Relaxed structures from a DFT study of these cases:
- a 2-atom Ta cluster on Rh(111)
- a single Ta adatom on Rh(111)
- a 3-atom Ta cluster on Rh(111)
- a 4-atom Ta cluster on Rh(111)
- a 5-atom Ta cluster on Rh(111)
- a 6-atom Ta cluster on Rh(111)

They can include metastable forms and reference structures, such as a clean host or a free molecule. Learned potentials proposed many of the starting structures, and made any amorphous part.

A slab (Rh64Ta6, net moment 0.9 μB), relaxed in PBEsol with the first 32 atoms held:
70
Lattice="10.692 0 0 5.346 9.2596 0 0 0 25.047" pbc="T T F"
Rh 1.336 0.772 1.996
Rh 4.01 0.772 1.996
Rh 6.682 0.772 1.996
Rh 9.356 0.772 1.996
Rh 2.673 3.087 1.996
Rh 5.346 3.087 1.996
Rh 8.019 3.087 1.996
Rh 10.692 3.087 1.996
Rh 4.01 5.401 1.996
Rh 6.682 5.401 1.996
Rh 9.356 5.401 1.996
Rh 12.028 5.401 1.996
Rh 5.346 7.716 1.996
Rh 8.019 7.716 1.996
Rh 10.692 7.716 1.996
Rh 13.365 7.716 1.996
Rh 2.673 1.543 4.178
Rh 5.346 1.543 4.178
Rh 8.019 1.543 4.178
Rh 10.692 1.543 4.178
Rh 4.01 3.858 4.178
Rh 6.682 3.858 4.178
Rh 9.356 3.858 4.178
Rh 12.028 3.858 4.178
Rh 5.346 6.173 4.178
Rh 8.019 6.173 4.178
Rh 10.692 6.173 4.178
Rh 13.365 6.173 4.178
Rh 6.682 8.488 4.178
Rh 9.356 8.488 4.178
Rh 12.028 8.488 4.178
Rh 14.702 8.488 4.178
Rh 2.671 0.001 6.329
Rh 5.359 0.004 6.329
Rh 4.016 2.317 6.32
Rh 9.344 2.322 6.325
Rh 12.023 2.314 6.335
Rh 2.677 4.628 6.314
Rh 5.351 4.627 6.327
Rh 10.693 4.632 6.346
Rh 4.007 6.925 6.324
Rh 6.677 6.946 6.317
Rh 9.355 6.928 6.32
Rh 12.031 6.952 6.308
Rh 5.353 9.243 6.329
Rh 13.362 9.256 6.329
Rh 6.693 2.316 6.35
Rh 8.012 4.631 6.355
Rh 1.354 0.772 8.528
Rh 4.003 0.774 8.51
Rh 9.456 0.853 8.531
Rh 10.702 3.102 8.52
Rh 9.362 5.395 8.527
Rh 10.625 7.741 8.54
Rh 8.074 7.761 8.546
Rh 2.661 3.013 8.559
Rh 5.347 3.024 8.574
Rh 8.032 3.091 8.558
Rh 4.008 5.387 8.567
Rh 6.745 5.412 8.606
Rh 11.977 5.404 8.561
Rh 13.381 7.718 8.564
Rh 5.293 7.758 8.589
Rh 6.628 0.788 8.66
Ta 8.169 0.272 10.375
Ta 6.67 7.224 10.409
Ta 5.492 4.486 10.473
Ta 13.201 4.471 10.482
Ta 11.886 7.075 10.479
Ta 3.923 6.775 10.816

A slab (Rh64Ta6, net moment 1.3 μB), relaxed in PBEsol with the first 32 atoms held:
70
Lattice="10.692 0 0 5.346 9.2596 0 0 0 25.047" pbc="T T F"
Rh 1.336 0.772 1.996
Rh 4.01 0.772 1.996
Rh 6.682 0.772 1.996
Rh 9.356 0.772 1.996
Rh 2.673 3.087 1.996
Rh 5.346 3.087 1.996
Rh 8.019 3.087 1.996
Rh 10.692 3.087 1.996
Rh 4.01 5.401 1.996
Rh 6.682 5.401 1.996
Rh 9.356 5.401 1.996
Rh 12.028 5.401 1.996
Rh 5.346 7.716 1.996
Rh 8.019 7.716 1.996
Rh 10.692 7.716 1.996
Rh 13.365 7.716 1.996
Rh 2.673 1.543 4.178
Rh 5.346 1.543 4.178
Rh 8.019 1.543 4.178
Rh 10.692 1.543 4.178
Rh 4.01 3.858 4.178
Rh 6.682 3.858 4.178
Rh 9.356 3.858 4.178
Rh 12.028 3.858 4.178
Rh 5.346 6.173 4.178
Rh 8.019 6.173 4.178
Rh 10.692 6.173 4.178
Rh 13.365 6.173 4.178
Rh 6.682 8.488 4.178
Rh 9.356 8.488 4.178
Rh 12.028 8.488 4.178
Rh 14.702 8.488 4.178
Rh 4.026 2.325 6.303
Rh 6.678 2.305 6.343
Rh 9.36 2.305 6.343
Rh 12.012 2.325 6.302
Rh 5.335 4.63 6.344
Rh 8.019 4.63 6.335
Rh 10.703 4.63 6.344
Rh 13.365 4.635 6.316
Rh 6.677 6.953 6.343
Rh 9.362 6.954 6.344
Rh 12.041 6.952 6.335
Rh 14.688 6.952 6.334
Rh 8.019 9.24 6.302
Rh 13.365 9.245 6.335
Rh 10.697 9.257 6.316
Rh 16.033 9.257 6.316
Rh 1.393 0.804 8.499
Rh 3.952 0.804 8.499
Rh 2.673 3.02 8.499
Rh 5.352 3.09 8.529
Rh 8.019 3.11 8.495
Rh 10.686 3.09 8.529
Rh 6.703 5.39 8.495
Rh 9.336 5.39 8.495
Rh 8.019 7.709 8.529
Rh 6.705 0.823 8.605
Rh 9.335 0.822 8.604
Rh 4.065 5.395 8.604
Rh 11.974 5.395 8.606
Rh 5.379 7.673 8.602
Rh 10.659 7.673 8.606
Rh 13.365 7.716 8.63
Ta 0.157 0.089 10.372
Ta 5.189 0.093 10.371
Ta 2.675 4.447 10.371
Ta 8.019 0.004 10.764
Ta 4.014 6.942 10.764
Ta 12.028 6.944 10.765

A slab (Rh64Ta6), relaxed in PBEsol with the first 32 atoms held:
70
Lattice="10.692 0 0 5.346 9.2596 0 0 0 25.047" pbc="T T F"
Rh 1.336 0.772 1.996
Rh 4.01 0.772 1.996
Rh 6.682 0.772 1.996
Rh 9.356 0.772 1.996
Rh 2.673 3.087 1.996
Rh 5.346 3.087 1.996
Rh 8.019 3.087 1.996
Rh 10.692 3.087 1.996
Rh 4.01 5.401 1.996
Rh 6.682 5.401 1.996
Rh 9.356 5.401 1.996
Rh 12.028 5.401 1.996
Rh 5.346 7.716 1.996
Rh 8.019 7.716 1.996
Rh 10.692 7.716 1.996
Rh 13.365 7.716 1.996
Rh 2.673 1.543 4.178
Rh 5.346 1.543 4.178
Rh 8.019 1.543 4.178
Rh 10.692 1.543 4.178
Rh 4.01 3.858 4.178
Rh 6.682 3.858 4.178
Rh 9.356 3.858 4.178
Rh 12.028 3.858 4.178
Rh 5.346 6.173 4.178
Rh 8.019 6.173 4.178
Rh 10.692 6.173 4.178
Rh 13.365 6.173 4.178
Rh 6.682 8.488 4.178
Rh 9.356 8.488 4.178
Rh 12.028 8.488 4.178
Rh 14.702 8.488 4.178
Rh -0.001 0 6.316
Rh 5.34 0.011 6.301
Rh 4.019 2.32 6.34
Rh 9.356 2.319 6.337
Rh 12.03 2.323 6.347
Rh 2.679 4.619 6.3
Rh 8.001 4.619 6.306
Rh 10.691 4.616 6.305
Rh 6.686 6.943 6.336
Rh 14.695 6.946 6.335
Rh 9.343 6.95 6.305
Rh 12.052 6.958 6.304
Rh 8.027 9.256 6.347
Rh 13.363 9.254 6.335
Rh 6.678 2.309 6.353
Rh 5.339 4.628 6.353
Rh 1.372 0.792 8.497
Rh 9.446 0.839 8.54
Rh 5.351 3.089 8.515
Rh 8.02 3.096 8.514
Rh 10.702 3.107 8.549
Rh 6.691 5.397 8.514
Rh 9.312 5.376 8.519
Rh 11.977 5.432 8.46
Rh 8.042 7.715 8.549
Rh 10.693 7.657 8.459
Rh 5.45 7.761 8.54
Rh 3.992 0.778 8.617
Rh 6.672 0.811 8.599
Rh 2.67 3.068 8.617
Rh 4.039 5.373 8.599
Rh 13.376 7.723 8.668
Ta 8.198 0.264 10.483
Ta 13.107 4.738 10.472
Ta 10.494 6.058 10.518
Ta 4.328 6.969 10.482
Ta 10.656 8.98 10.473
Ta 12.561 7.252 11.534

A slab (Rh64Ta6, net moment 1.6 μB), relaxed in r2SCAN+rVV10 with the first 32 atoms held:
70
Lattice="10.7147 0 0 5.3573 9.2792 0 0 0 25.1" pbc="T T F"
Rh 1.339 0.774 2
Rh 4.019 0.774 2
Rh 6.696 0.774 2
Rh 9.376 0.774 2
Rh 2.679 3.093 2
Rh 5.357 3.093 2
Rh 8.036 3.093 2
Rh 10.715 3.093 2
Rh 4.019 5.412 2
Rh 6.696 5.412 2
Rh 9.376 5.412 2
Rh 12.054 5.412 2
Rh 5.357 7.732 2
Rh 8.036 7.732 2
Rh 10.715 7.732 2
Rh 13.393 7.732 2
Rh 2.679 1.546 4.187
Rh 5.357 1.546 4.187
Rh 8.036 1.546 4.187
Rh 10.715 1.546 4.187
Rh 4.019 3.866 4.187
Rh 6.696 3.866 4.187
Rh 9.376 3.866 4.187
Rh 12.054 3.866 4.187
Rh 5.357 6.186 4.187
Rh 8.036 6.186 4.187
Rh 10.715 6.186 4.187
Rh 13.393 6.186 4.187
Rh 6.696 8.506 4.187
Rh 9.376 8.506 4.187
Rh 12.054 8.506 4.187
Rh 14.733 8.506 4.187
Rh 4.037 2.331 6.312
Rh 12.035 2.331 6.312
Rh 13.393 4.646 6.328
Rh 8.036 9.257 6.312
Rh 10.72 9.276 6.329
Rh 16.066 9.276 6.329
Rh 6.693 2.308 6.361
Rh 9.38 2.308 6.361
Rh 5.346 4.641 6.361
Rh 8.036 4.639 6.361
Rh 10.726 4.641 6.361
Rh 6.689 6.968 6.361
Rh 9.383 6.968 6.361
Rh 12.068 6.967 6.352
Rh 14.719 6.967 6.352
Rh 13.393 9.263 6.352
Rh 1.4 0.808 8.52
Rh 3.958 0.808 8.52
Rh 2.679 3.023 8.52
Rh 8.036 3.118 8.524
Rh 6.718 5.4 8.524
Rh 9.354 5.4 8.524
Rh 6.715 0.826 8.64
Rh 9.357 0.826 8.64
Rh 5.365 3.097 8.552
Rh 10.707 3.097 8.553
Rh 4.073 5.402 8.64
Rh 11.999 5.402 8.64
Rh 5.394 7.69 8.64
Rh 8.036 7.724 8.553
Rh 10.678 7.69 8.64
Rh 13.393 7.732 8.667
Ta 0.175 0.101 10.385
Ta 5.183 0.101 10.385
Ta 2.679 4.438 10.385
Ta 8.036 0.008 10.789
Ta 4.025 6.955 10.789
Ta 12.046 6.955 10.789

A slab (Rh64Ta6, net moment 1.5 μB), relaxed in RPBE with the first 32 atoms held:
70
Lattice="10.9002 0 0 5.4501 9.4399 0 0 0 25.5347" pbc="T T F"
Rh 1.362 0.787 2.035
Rh 4.088 0.787 2.035
Rh 6.812 0.787 2.035
Rh 9.538 0.787 2.035
Rh 2.725 3.147 2.035
Rh 5.45 3.147 2.035
Rh 8.175 3.147 2.035
Rh 10.9 3.147 2.035
Rh 4.088 5.506 2.035
Rh 6.812 5.506 2.035
Rh 9.538 5.506 2.035
Rh 12.262 5.506 2.035
Rh 5.45 7.866 2.035
Rh 8.175 7.866 2.035
Rh 10.9 7.866 2.035
Rh 13.625 7.866 2.035
Rh 2.725 1.573 4.259
Rh 5.45 1.573 4.259
Rh 8.175 1.573 4.259
Rh 10.9 1.573 4.259
Rh 4.088 3.933 4.259
Rh 6.812 3.933 4.259
Rh 9.538 3.933 4.259
Rh 12.262 3.933 4.259
Rh 5.45 6.293 4.259
Rh 8.175 6.293 4.259
Rh 10.9 6.293 4.259
Rh 13.625 6.293 4.259
Rh 6.812 8.653 4.259
Rh 9.538 8.653 4.259
Rh 12.262 8.653 4.259
Rh 14.988 8.653 4.259
Rh 4.105 2.37 6.418
Rh 12.245 2.37 6.418
Rh 13.625 4.726 6.434
Rh 8.175 9.42 6.418
Rh 10.906 9.437 6.435
Rh 16.345 9.437 6.435
Rh 6.807 2.348 6.462
Rh 9.543 2.348 6.462
Rh 5.437 4.721 6.462
Rh 8.175 4.72 6.454
Rh 10.913 4.721 6.462
Rh 6.805 7.09 6.462
Rh 9.546 7.09 6.462
Rh 12.277 7.088 6.456
Rh 14.973 7.088 6.456
Rh 13.625 9.423 6.456
Rh 1.424 0.822 8.674
Rh 4.026 0.822 8.674
Rh 2.725 3.076 8.674
Rh 5.457 3.151 8.686
Rh 8.175 3.171 8.654
Rh 10.893 3.151 8.686
Rh 6.834 5.494 8.654
Rh 9.516 5.494 8.654
Rh 8.175 7.858 8.686
Rh 6.833 0.842 8.79
Rh 9.517 0.842 8.79
Rh 4.146 5.497 8.789
Rh 12.205 5.497 8.789
Rh 5.488 7.821 8.79
Rh 10.863 7.821 8.789
Rh 13.625 7.866 8.811
Ta 0.155 0.089 10.554
Ta 5.295 0.088 10.554
Ta 2.725 4.542 10.555
Ta 12.272 7.085 10.975
Ta 14.979 7.085 10.974
Ta 13.625 9.429 10.974

A slab (Rh64Ta6, net moment 3.5 μB), relaxed in r2SCAN+rVV10 with the first 32 atoms held:
70
Lattice="10.7147 0 0 5.3573 9.2792 0 0 0 25.1" pbc="T T F"
Rh 1.339 0.774 2
Rh 4.019 0.774 2
Rh 6.696 0.774 2
Rh 9.376 0.774 2
Rh 2.679 3.093 2
Rh 5.357 3.093 2
Rh 8.036 3.093 2
Rh 10.715 3.093 2
Rh 4.019 5.412 2
Rh 6.696 5.412 2
Rh 9.376 5.412 2
Rh 12.054 5.412 2
Rh 5.357 7.732 2
Rh 8.036 7.732 2
Rh 10.715 7.732 2
Rh 13.393 7.732 2
Rh 2.679 1.546 4.187
Rh 5.357 1.546 4.187
Rh 8.036 1.546 4.187
Rh 10.715 1.546 4.187
Rh 4.019 3.866 4.187
Rh 6.696 3.866 4.187
Rh 9.376 3.866 4.187
Rh 12.054 3.866 4.187
Rh 5.357 6.186 4.187
Rh 8.036 6.186 4.187
Rh 10.715 6.186 4.187
Rh 13.393 6.186 4.187
Rh 6.696 8.506 4.187
Rh 9.376 8.506 4.187
Rh 12.054 8.506 4.187
Rh 14.733 8.506 4.187
Rh -0.001 -0.001 6.329
Rh 5.351 0.011 6.313
Rh 2.685 4.628 6.313
Rh 8.018 4.629 6.319
Rh 10.714 4.626 6.318
Rh 9.364 6.966 6.318
Rh 12.079 6.973 6.319
Rh 14.727 6.961 6.348
Rh 13.392 9.273 6.348
Rh 4.029 2.326 6.353
Rh 6.691 2.314 6.373
Rh 9.374 2.324 6.352
Rh 12.055 2.329 6.363
Rh 5.35 4.637 6.373
Rh 6.7 6.956 6.351
Rh 8.044 9.275 6.363
Rh 1.377 0.795 8.522
Rh 5.362 3.096 8.541
Rh 8.036 3.105 8.541
Rh 6.707 5.407 8.541
Rh 9.329 5.386 8.546
Rh 12.002 5.444 8.485
Rh 10.715 7.672 8.485
Rh 6.685 0.816 8.628
Rh 9.471 0.846 8.569
Rh 10.727 3.117 8.576
Rh 4.049 5.381 8.628
Rh 8.063 7.731 8.576
Rh 5.469 7.779 8.569
Rh 3.998 0.782 8.65
Rh 2.676 3.071 8.652
Rh 13.408 7.741 8.683
Ta 8.218 0.267 10.495
Ta 13.131 4.74 10.491
Ta 10.504 6.065 10.54
Ta 4.34 6.985 10.495
Ta 10.669 9.003 10.491
Ta 12.577 7.263 11.558

A slab (Rh64Ta6), relaxed in RPBE with the first 32 atoms held:
70
Lattice="10.9002 0 0 5.4501 9.4399 0 0 0 25.5347" pbc="T T F"
Rh 1.362 0.787 2.035
Rh 4.088 0.787 2.035
Rh 6.812 0.787 2.035
Rh 9.538 0.787 2.035
Rh 2.725 3.147 2.035
Rh 5.45 3.147 2.035
Rh 8.175 3.147 2.035
Rh 10.9 3.147 2.035
Rh 4.088 5.506 2.035
Rh 6.812 5.506 2.035
Rh 9.538 5.506 2.035
Rh 12.262 5.506 2.035
Rh 5.45 7.866 2.035
Rh 8.175 7.866 2.035
Rh 10.9 7.866 2.035
Rh 13.625 7.866 2.035
Rh 2.725 1.573 4.259
Rh 5.45 1.573 4.259
Rh 8.175 1.573 4.259
Rh 10.9 1.573 4.259
Rh 4.088 3.933 4.259
Rh 6.812 3.933 4.259
Rh 9.538 3.933 4.259
Rh 12.262 3.933 4.259
Rh 5.45 6.293 4.259
Rh 8.175 6.293 4.259
Rh 10.9 6.293 4.259
Rh 13.625 6.293 4.259
Rh 6.812 8.653 4.259
Rh 9.538 8.653 4.259
Rh 12.262 8.653 4.259
Rh 14.988 8.653 4.259
Rh -0.001 -0.001 6.434
Rh 5.444 0.011 6.418
Rh 2.732 4.709 6.418
Rh 8.157 4.709 6.423
Rh 10.9 4.705 6.421
Rh 9.525 7.087 6.421
Rh 12.287 7.094 6.422
Rh 4.097 2.365 6.459
Rh 6.807 2.353 6.473
Rh 9.538 2.363 6.455
Rh 12.266 2.368 6.466
Rh 5.441 4.718 6.473
Rh 6.816 7.079 6.455
Rh 14.981 7.081 6.453
Rh 8.184 9.438 6.466
Rh 13.623 9.433 6.453
Rh 12.206 5.536 8.626
Rh 10.897 7.803 8.626
Rh 1.404 0.81 8.659
Rh 9.632 0.86 8.718
Rh 5.456 3.15 8.675
Rh 8.177 3.16 8.674
Rh 10.912 3.168 8.709
Rh 6.825 5.502 8.674
Rh 9.493 5.481 8.698
Rh 5.561 7.912 8.717
Rh 8.199 7.866 8.709
Rh 4.073 0.792 8.81
Rh 6.803 0.83 8.781
Rh 2.723 3.131 8.81
Rh 4.121 5.477 8.781
Rh 13.639 7.874 8.843
Ta 8.359 0.256 10.672
Ta 13.358 4.855 10.665
Ta 10.715 6.186 10.71
Ta 4.401 7.113 10.672
Ta 10.884 9.14 10.665
Ta 12.809 7.395 11.77
